Simulation summary

r²SCAN+rVV10//rev-vdW-DF2 predicts that the reaction Al(CH3)3I* + MoO2I* → Al(CH3)2I* + MoO2(CH3)I* on Mo(111) (remark: the same calculation in rev-vdW-DF2 missed its lab check; a pose with a barely broken bond is lower; the path may rise further; only an estimate, as no saddle converged) has an activation barrier from the separately adsorbed reactants of 1.22 eV. PBEsol on r²SCAN geometries gives an extra Zn atom in amorphous Na2Si2O5 (mean over cells' lowest sites) (remark: not checked against measurements; a learned potential made the glass) a transition level above valence band (+2/0) of 2.48 eV. B2GP-PLYP-D3(BJ)//ωB97X-D3(BJ) predicts that the gas-phase dissociative ionization e⁻ + Pt(MeCp)Me2(NH2) → PtMe2(NH2) + MeCp⁺ + 2 e⁻ (remark: not checked against measurements; a ground state's spin is unsure) has a thermochemical threshold energy at 0 K of 10.69 eV. rev-vdW-DF2 predicts that solid Fe(C5H4Br)2 (C5H4Br has SMILES Brc1ccc[cH-]1) (molecular crystal, space group P21, 2 formula units per primitive cell) (remark: this method missed its lab check on differences between like compounds; melting and decomposition are ignored; this method overstates metal-organics' vapor pressures, on average over tenfold; this functional's sublimation energies depend on the pseudopotentials) has a log10 of the vapor pressure in Pa (25 °C) of -0.9, a log10 of the vapor pressure in Pa (50 °C) of 0.3, a log10 of the vapor pressure in Pa (100 °C) of 2.4, a log10 of the vapor pressure in Pa (150 °C) of 4.0 and a sublimation temperature at a vapor pressure of 1 Torr of 366 K. PBEsol ΔSCF on r²SCAN+rVV10 geometries gives a C atom (in a molecule with no bond to the surface; bonded to O and Ru; one of 3 alike) of intact adsorbed tricarbonyl(1,3-cyclohexadiene)ruthenium on (0001)-oriented α-Al2O3 with its surface hydroxylated to 15.3 bridging OH per nm² (coverage 0.73 per nm²) (remark: its lab check passed, but had no case like this; less sure, as electrons probably drifted into a level that the hole pulls down) a core-level C 1s binding energy (from the vacuum level of the adsorbate-free surface, calibrated to one measured line) of 292.10 eV. ωB97X-D3(BJ) predicts that an intermediate minimum on the potential energy surface for the gas-phase ligand exchange Ta(CH3)2Br3 + Al(CH3)3 → Ta(CH3)3Br2 + Al(CH3)2Br (singlet, with both the old and the new bonds) has a Al-Br distance (bond that the reaction forms) of 2.38 Å and a Al-Br Mayer bond order (bond that the reaction forms) of 0.64. r²SCAN-D4//ωB97X-D3(BJ) predicts that the gas-phase dissociation BMe2(dmp) → BMe2 + dmp (dmp: 3-dimethylaminopropyl) (remark: not checked against measurements) has a bond dissociation energy at 0 K of 4.48 eV. TASK predicts that a Ga vacancy near the Al2O3/In0.5Ga0.5As(001) (As-terminated) interface (5.4 Å into the In0.5Ga0.5As from interface 1, the upper As-terminated (001) face of In0.5Ga0.5As against Al2O3, at a site bonded to 4 As) (remark: one site in one model; the defect moves or rebonds away from this site; the same calculation in HSE06 missed its lab check) has a transition level above valence band of In0.5Ga0.5As (+1/-3) of 0.44 eV. r²SCAN+rVV10 predicts that one O atom on free-standing graphene with a four-atom hole (one C and its three neighbours) whose 6 rim atoms each carry one H (remark: barely checked against measurements) has a binding energy (at its deepest site, against the free atom, positive if bound) of 4.58 eV, an energy relative to ½ O2 (at its deepest site) of -1.78 eV and an energy relative to an adatom on the pristine sheet (at its deepest site) of -2.79 eV. PBEsol on HSE06 geometries gives Zn_Zr in monoclinic zirconium dioxide (charge -1, spin 1/2, about C1 symmetry, nucleus: Zr with 7 O at 2.06 to 2.28 Å, 2.13 Å from the atom with the most spin) (remark: this charge is never the stable one; the isotropic part lacks core polarization) an axial ⁹¹Zr hyperfine coupling b (A∥ = a + 2b) of 0.35 MHz. rev-vdW-DF2 predicts that the reaction Co(iPr-amd)* + H* → Co* + HiPr-amd* on Co/Si-terminated CoSi2(110) (HiPr-amd: N,N'-diisopropylacetamidine, iPr-amd: N,N'-diisopropylacetamidinate) has a Co-N distance in the transition state (breaking bond) of 2.07 Å, a N-H distance in the transition state (forming bond) of 1.41 Å, a magnitude of the transition state's imaginary frequency (rigid slab) of 1070 cm-1, a net Bader charge on the adsorbate in the transition state of -0.41 e and a zero-point correction to the forward barrier of -0.07 eV. r²SCAN+rVV10//rev-vdW-DF2 predicts that CH3CHI adsorbed on Ir(111) precovered with 1.9 hfac per nm² (1.61 nm² cell, hfac: hexafluoroacetylacetonate) (remark: the same calculation in rev-vdW-DF2 missed its lab check on clean surfaces) has a formation energy (against CH4(g), HI(g) and H2(g)) of 0.39 eV. PBEsol ΔSCF on r²SCAN+rVV10 geometries gives a C atom (in C3H9Si; bonded to 3 H and Si; C-Si 1.88 Å) of reacted SiMe3Cl (split into C3H9Si (on O) and Cl (on Zn)) on pristine wurtzite ZnO(10-10) (coverage 0.75 per nm²) (remark: not checked against measurements; other products may be lower) a core-level C 1s binding-energy shift (relative to C bonded to 3 H and Si in gaseous SiMe3Cl) of -0.85 eV. ωB97M-V//ωB97X-D3(BJ) gives the protolytic elimination of HF from WOCl3F + HCl to form WOCl4 in the gas phase (remark: this method missed its lab check on activation energies) an activation enthalpy at 298 K (from separated reactants, singlet path) of 45.7 kJ/mol. DFT-r2SCAN gives an O atom (bonded to 3 In and 1 Ga; 3.56 Å from the defect) at an O vacancy with one H 2.6 Å away (charge -1; as H on metal; the missing O was bonded to 3 In; the metals nearest to the vacant site are In at 1.7 Å, In at 1.8 Å, In at 2.3 Å, In at 3.1 Å and Ga at 3.4 Å) in amorphous In-Ga-Zn oxide (In:Ga:Zn = 2:1:1) (remark: such values missed their lab check; a learned potential made the glass; it may ionize in a larger cell; metals trap two of the electrons, and in HSE06 such forms are almost never as stable as charge +1) a quadrupole coupling C_Q of ¹⁷O of 1.97 MHz and a field-gradient asymmetry η of 0.04. one-shot HSE06 on r²SCAN+rVV10 orbitals and geometries gives a free-standing (0001) film of 7 cation layers cut from wurtzite (P63mc) GaN (2×2 cell, with 3 × (OH⁻ added on the positive face and H⁺ added on the negative face), doped with 1 In for Ga per 35 Å² cell, dopants in the outermost cation layer at the polarization's negative face) (remark: not checked against measurements) a solution energy (taking up wurtzite InN and giving off wurtzite GaN) of 0.529 eV per In. rev-vdW-DF2//r²SCAN+rVV10 predicts that the reaction O-In(acac)2* + H2O → O-In(OH)(acac)* + Hacac (co-reactant's ligand exchange; following O-H* + In(acac)3 → O-In(acac)2* + Hacac; the grafted In is bonded to one O and two OH of the surface) on hydroxylated (010) surface of β-Ga2O3 with terminal and bridging OH densities of 5.8 and 5.8 nm⁻², respectively (1.37 nm² cell) (remark: r2SCAN+rVV10 missed its lab check on barriers; a higher saddle may lie on the way; a lower path may exist; the barrier may be largely the molecule's release from another site; the reference surface relaxed to a lower form) has an activation barrier (largest rise from a minimum to a saddle) of 1.56 eV, a transition-state energy (relative to the separated reactants) of 0.60 eV and a reverse barrier (from an intermediate) of 0.45 eV. DFT-r2SCAN predicts that interstitial F in bixbyite In2O3 (Ia-3) (charge -1, C3 symmetry, local vibrational mode: the highest of 2, mostly of atoms other than the defect's F, 2-fold degenerate) (remark: its lab check passed, but had no case like this; may lie within the host's longitudinal optical band) has a harmonic wavenumber of 653 cm-1 and a harmonic wavenumber (80-site cell, one k-point) of 671 cm-1. DFT-PBEsol predicts that diffusion of the pair of substitutional Cu and a vacancy on Rh sites along the Σ3 (111)[1-10] symmetric tilt grain boundary in CsCl-type RhAl (remark: not checked against measurements) has a segregation energy from the same defect in bulk RhAl (negative if bound) of -1.01 eV. DFT-r2SCAN gives interstitial H near the interface of orthorhombic Hf0.5Zr0.5O2(100) on amorphous SiO2 (6.4 Å into the amorphous SiO2 from interface 1, bonded to 1 O at charge +1, bonded to 1 Si at charge -1, Fermi level at the VBM of orthorhombic Hf0.5Zr0.5O2, against H2 molecules) (remark: one site in one model; its depth differs with its charge; not checked against measurements) a formation energy (charge -1) of 5.23 eV. r²SCAN+rVV10 gives a lone Cr ad-atom directly on TiC(100), with no layer in between a distance to the nearest C atom (at the easiest hop's saddle) of 2.14 Å, a height above the clean surface's outermost atom (at the easiest hop's saddle) of 1.85 Å, a Bader charge (at the easiest hop's saddle) of 0.67 e and a magnitude of its Hirshfeld spin moment (at the easiest hop's saddle) of 4.30 μB. r²SCAN+rVV10 gives propan-2-ol on the clean platinum (111) surface (coverage 0.94 per nm², intact) a deformation energy of the surface of 0.03 eV, a deformation energy of the adsorbate of 0.04 eV, an interaction energy of the deformed adsorbate and surface of -0.98 eV and a nonlocal dispersion term of the adsorption energy of -0.39 eV. r²SCAN+rVV10 predicts that non-polar orthorhombic (Pbcn) Hf0.5Zr0.5O2 with Mg on 3.12% of the cation sites and Ta on 6.25% of the cation sites (stress-free, one quasi-random Zr15Hf14Ta2MgO64 cell) has a mean Bader charge of Ta of 3.06 e, a mean Bader charge of Hf of 2.74 e, a mean Bader charge of Zr of 2.70 e, a mean Bader charge of Mg of 1.77 e and a mean Bader charge of O of -1.35 e. DFT-HSE06 gives Se_O in orthorhombic perovskite PZO (Pbam) (on the 4f site with 2 Zr neighbours at a mean 2.05 Å, with the pure elements as reservoirs) (remark: an unsure finite-size correction; a lower state may be missing; not checked against measurements) a formation energy with Fermi level at valence band top (charge +6) of -3.08 eV.